With DFT (r2SCAN), we obtain for Ba1 Pd3 Sn1 in No. 74 a mean Bader basin volume (Ba) of 27.7 Å³, a mean Bader basin volume (Pd) of 23.1 Å³ and a mean Bader basin volume (Sn) of 23.2 Å³.
Calculations on O10 Tl1 V4 in No. 2 with r2SCAN+U yield a mean Bader basin volume (Tl) of 28.6 Å³, a mean Bader basin volume (V) of 6.8 Å³ and a mean Bader basin volume (O) of 14.3 Å³.